| crystal | space group | functional | heat of formation [eV per atom] | measured |
|---|---|---|---|---|
| MgS | P42/mnm | r²SCAN+D3(BJ) | -1.69 | MgS (Fm-3m): formation enthalpy -346 kJ/mol (298.15 K) |